At the r2SCAN level, N₄NbTaZr₂ [P2₁/m] (superlattice with 2/2 periodicity) shows a density of states within about 0.4 eV of the Fermi level of 0.335 states/eV per atom.
At the TPSS level, Ga2Al2SiCO2 [P3m1] (1 + 1 superlattice) shows a density of states within about 0.4 eV of the Fermi level of 0.254 states/eV per atom.
According to r2SCAN, Ge₂MoSi₂W [Cmm2] (superlattice with 2/2 periodicity) has a density of states within about 0.4 eV of the Fermi level of 0.144 states/eV per atom.
According to vdW-DF-C09, S₂Te₂VW [P3m1] has a density of states within about 0.4 eV of the Fermi level of 0.362 states/eV per atom, a spin polarisation near the Fermi level of -26.26 % and a largest spin moment on one atom of 0.669 μB.
According to PBEsol, Au₂CuIn₃PdSn [Pm] (superlattice with 2/2 periodicity) has a density of states within about 0.4 eV of the Fermi level of 0.356 states/eV per atom.
According to r2SCAN, AlCd₂Cu₂InMn₂ [P4mm] (superlattice with 1/1 periodicity) has a density of states within about 0.4 eV of the Fermi level of 0.412 states/eV per atom, a spin polarisation near the Fermi level of -31.84 % and a largest spin moment on one atom of 3.566 μB.
At the r2SCAN level, Co₄Fe₂MnNi [P4/mmm] (superlattice with 1/1 periodicity) shows a density of states within about 0.4 eV of the Fermi level of 0.818 states/eV per atom, a spin polarisation near the Fermi level of -69.00 % and a largest spin moment on one atom of 3.385 μB.
At the PBEsol level, AsCdMg₂P [Pmm2] (superlattice with 3/3 periodicity) (remark: doubtful: differences from other cells or methods may come from unequal k-meshes, smearings or other settings) shows a density of states within about 0.4 eV of the Fermi level of 0.134 states/eV per atom.
At the SCAN level, ordered Zr₀.₅Ti₀.₅ [P3̄m1] (superlattice with 4/4 periodicity) shows a density of states within about 0.4 eV of the Fermi level of 1.070 states/eV per atom.
According to PBE, CoGe₂LaNi [P4/mmm] (superlattice with 2/2 periodicity) (remark: doubtful) has a density of states within about 0.4 eV of the Fermi level of 0.809 states/eV per atom and a largest spin moment on one atom of 0.569 μB.
According to PBE, Cu₃Sn [P6₃/mmc] has a density of states within about 0.4 eV of the Fermi level of 0.271 states/eV per atom.
At the PBEsol level, CuMg₂O₄Zn [P6̄m2] (superlattice with 1/1 periodicity) shows a density of states within about 0.4 eV of the Fermi level of 0.219 states/eV per atom, a spin polarisation near the Fermi level of -47.58 % and a largest spin moment on one atom of 0.572 μB.
At the r2SCAN level, CoNiAsP [P-3m1] (4 + 4 superlattice) shows a density of states within about 0.4 eV of the Fermi level of 0.541 states/eV per atom.
At the WC level, Bi2FeRuO6 [R3] (1 + 1 superlattice) (remark: doubtful: the average over energy may be far from the value at the Fermi level itself, and can even change the other way) shows a density of states within about 0.4 eV of the Fermi level of 0.653 states/eV per atom.
According to PBE, PtRuNi2Si2Ge2 [Pm] (1 + 1 superlattice) has a density of states within about 0.4 eV of the Fermi level of 0.363 states/eV per atom.
At the r2SCAN level, CaFeO₂ [P4/mmm] shows a density of states within about 0.4 eV of the Fermi level of 0.313 states/eV per atom, a spin polarisation near the Fermi level of -64.24 % and a largest spin moment on one atom of 3.248 μB.
At the WC level, CGeSi₆Sn₄ [Pm] (superlattice with 1/1 periodicity) shows a density of states within about 0.4 eV of the Fermi level of 0.205 states/eV per atom.
According to r2SCAN, NbSi₈Ta₂Ti [C222] (superlattice with 1/1 periodicity) has a density of states within about 0.4 eV of the Fermi level of 0.291 states/eV per atom.
According to r2SCAN+rVV10, PdCuInBi [P3m1] has a density of states within about 0.4 eV of the Fermi level of 0.358 states/eV per atom.
According to LAK, Al₄NbRu₂Ti [P4̄m2] has a density of states within about 0.4 eV of the Fermi level of 0.342 states/eV per atom.
According to PBE, TaV [Cmme] (superlattice with 2/2 periodicity) has a density of states within about 0.4 eV of the Fermi level of 1.365 states/eV per atom, a Drude plasma energy (mean over directions) of 6.398 eV and a resistivity times mean free path, ρλ (mean over directions) of 5.401 10⁻¹⁶ Ω m².
According to LDA, C₂Hf₃N₂Zr [Pm] has a density of states within about 0.4 eV of the Fermi level of 0.238 states/eV per atom.
At the PBEsol level, Sn6SiGe [P-4m2] (3 + 3 superlattice) shows a density of states within about 0.4 eV of the Fermi level of 0.105 states/eV per atom.
At the revPBE level, ordered W₀.₅Mo₀.₅Co₃ [P6̄m2] shows a density of states within about 0.4 eV of the Fermi level of 0.889 states/eV per atom, a spin polarisation near the Fermi level of -3.58 % and a largest spin moment on one atom of 0.391 μB.
At the r2SCAN level, FeMo [Pm3̄m] (superlattice with 1/1 periodicity) shows a density of states within about 0.4 eV of the Fermi level of 0.646 states/eV per atom, a spin polarisation near the Fermi level of 26.08 % and a largest spin moment on one atom of 2.829 μB.
According to rSCAN, AsCdLaLiSb [Pmmm] (superlattice with 1/1 periodicity) has a density of states within about 0.4 eV of the Fermi level of 0.346 states/eV per atom.
According to r2SCAN, BiLa₄O₄Sb [P4/mmm] (superlattice with 1/1 periodicity) (remark: doubtful) has a density of states within about 0.4 eV of the Fermi level of 0.170 states/eV per atom.
According to LDA, CoPdNi [P3m1] has a density of states within about 0.4 eV of the Fermi level of 1.276 states/eV per atom, a spin polarisation near the Fermi level of -60.87 % and a largest spin moment on one atom of 1.752 μB.
At the optB86b-vdW level, AsCo₂Mn₂Sb [P4̄m2] (superlattice with 2/2 periodicity) shows a density of states within about 0.4 eV of the Fermi level of 0.599 states/eV per atom, a spin polarisation near the Fermi level of 81.81 % and a largest spin moment on one atom of 3.205 μB.
At the LDA level, Au₂CuIn [Pmmm] shows a density of states within about 0.4 eV of the Fermi level of 0.296 states/eV per atom.
According to LDA, MoSi₂Ti [P6̄m2] has a density of states within about 0.4 eV of the Fermi level of 0.595 states/eV per atom.
At the r2SCAN level, cubic perovskite O₃SrTa (remark: doubtful) shows a density of states within about 0.4 eV of the Fermi level of 0.225 states/eV per atom.